Simulation summary

formula; space group; case; functional; remark; result
rhombohedral B2Ca2Pt7Sr; R-3m; -; r2SCAN; -; "electric field gradient Vzz at B -0.16 ×10²¹ V/m²; unsigned quadrupole coupling constant (QCC) of B 0.153 MHz; highest nuclear quadrupole resonance frequency of boron 0.077 MHz"
rhombohedral O3SrTi; R-3c; Co_Ti defect; r2SCAN with HSE06 band edges; "further charges may be stable; By its imaginary polar vibration the perfect crystal would distort at 0 K, and these numbers are for the undistorted form"; classical electron capture barrier ΔEb (initial charge 0) 0.65 eV
tetragonal Ru3TiV2; P4/mmm; -; r2SCAN; -; "electric field gradient Vzz at Ti 0.29 ×10²¹ V/m²; ηQ(Ti) 0.11; unsigned quadrupole coupling constant (QCC) of Ti 1.72 MHz; highest nuclear quadrupole resonance frequency of titanium 0.369 MHz; electric field gradient Vzz at V -1.11 ×10²¹ V/m²; ηQ(V) 0.09"
cubic AgRhSc4; F-43m; -; r2SCAN; -; electron count per formula unit in the interstitial region 0.31
triclinic Ag3C2O6; P-1; -; r2SCAN+rVV10; -; "effective mass of holes at 17° to the ab-plane normal 0.30 m₀; hole effective mass at 17° from [110] 1.6 m₀"
monoclinic La5NO2S4; C2/m; V_S defect, 4i site at (0.34, 0, 0.76), under the growth conditions most favorable for the defect; r2SCAN with HSE06 band edges; further charges may be stable; formation energy E_f of the defect with charge +1 for a Fermi level at the top of the valence band -0.77 eV
rhombohedral Cl8Cr3Li; R-3m; -; r2SCAN; -; "Curie point temperature 91 K; mean-field transition temperature TMF 115 K; Weiss temperature θW 115 K; magnon energy bandwidth 23 meV; spin-wave exchange stiffness D 75 meV Å²; exchange stiffness A 1.3 pJ/m"
LiNbO3-type O3SnZn; -; Cl_O defect, Δμ at the growth limit of lowest defect ΔHf; r2SCAN with HSE06 band edges; further charges may be stable; formation energy E_f of the defect with charge +1 for a Fermi level at the top of the valence band -0.75 eV
cubic AlN; F-43m; vanadium dopant on an aluminum site, Δμ at the growth limit of lowest defect ΔHf; r2SCAN with HSE06 band edges; -; defect formation energy with EF halfway between the VBM and CBM 1.09 eV
triclinic Au4HfPd7; P-1; -; r2SCAN; -; "electric field gradient Vzz at Hf 7.30 ×10²¹ V/m²; ηQ(Hf) 0.16; unsigned quadrupole coupling constant (QCC) of Hf 595 MHz; highest nuclear quadrupole resonance frequency of hafnium 127 MHz"
orthorhombic Ga2MnO8Te; Cmmm; -; r2SCAN with spin–orbit coupling; -; "μ_orb of Mn (spins ∥ [0.12 1 0]) -0.016 μ_B; μ_orb of Mn (spins ∥ [1 −0.11 0]) -0.019 μ_B"
tetragonal AlCu2GaSe4; I-42m; H_i defect; HSE06; -; "transition level ε(+/-) measured from the VBM 0.77 eV; transition level ε(+/-) measured down from the CBM 0.60 eV"
tetragonal AuBaCuSn2; I-4m2; -; r2SCAN; -; "electric field gradient Vzz at Au -2.37 ×10²¹ V/m²; ηQ(Au) 0.00; unsigned quadrupole coupling constant (QCC) of Au 31.3 MHz; highest nuclear quadrupole resonance frequency of gold 15.7 MHz"
rhombohedral N3ScW; R3c; Sc_i defect, in equilibrium with the host's decomposition products; r2SCAN with HSE06 band edges; further charges may be stable; defect formation energy with EF halfway between the VBM and CBM 1.06 eV
monoclinic Nb2NiS4Se2; C2/m; holes; HSE06 with spin–orbit coupling; -; S at carrier concentration 1e+18 cm⁻³ and T = 300 K -5 μV/K
La5AuGe2; I4/mcm; -; r2SCAN; -; "Curie point temperature 23 K; magnon energy bandwidth 324 meV"
tetragonal Co3InSc4; P4/mmm; -; r2SCAN; -; magnon energy bandwidth 632 meV
Ge2B2O5; P1; -; r2SCAN; -; "one-dimensional rms displacement of Ge atoms at 0 K 0.043 Å; one-dimensional rms displacement of B atoms at 0 K 0.052 Å; one-dimensional rms displacement of O atoms at 0 K 0.056 Å"
TeO3; C2/m; holes; HSE06 with spin–orbit coupling; -; "(S²σ/τ)_max at room temperature 21 ×10¹⁰ W/(m K² s); (S²σ/τ)_max at T = 600 K 32 ×10¹⁰ W/(m K² s); (S²σ/τ)_max at T = 900 K 34 ×10¹⁰ W/(m K² s)"
rhombohedral Al3Mg2S8V; R-3m; -; r2SCAN with spin–orbit coupling; -; "MCA constant 0.0064 MJ/m³; MAE 0.011 meV per magnetic atom"
cubic CaF2; -; vanadium dopant on a calcium site, Δμ at the growth limit of lowest defect ΔHf; r2SCAN with HSE06 band edges; -; "formation energy E_f of the defect with charge +3 for a Fermi level at the top of the valence band -8.78 eV; formation energy E_f of the defect with charge +2 for a Fermi level at the top of the valence band -7.25 eV; formation energy E_f of the defect with charge +1 for a Fermi level at the top of the valence band -4.83 eV; formation energy E_f of the defect with charge 0 for a Fermi level at the top of the valence band 0.81 eV; formation energy E_f of the defect with charge -1 for a Fermi level at the top of the valence band 9.68 eV"
triclinic NaNdO8S2; P-1; neutral V_Nd defect, Nd-rich; r2SCAN; ends as Na on Nd's site, 4.7 Å from a vacancy of Na; defect formation energy 15.65 eV
MgSO4·H2O; C2/c; -; r2SCAN; -; "rms displacement of Mg along the a axis at 298 K 0.085 Å; b-axis RMS displacement of Mg at 298 K 0.088 Å; root-mean-square displacement of magnesium along the c axis at 298 K 0.084 Å; rms displacement of H along the a axis at 298 K 0.160 Å; b-axis RMS displacement of H at 298 K 0.161 Å; root-mean-square displacement of hydrogen along the c axis at 298 K 0.162 Å"
Lu2MoO6; C2/c; -; r2SCAN with spin–orbit coupling; -; undoped electrical conductivity over relaxation time at 900 K 3.9e-05 ×10¹⁸ per Ω m s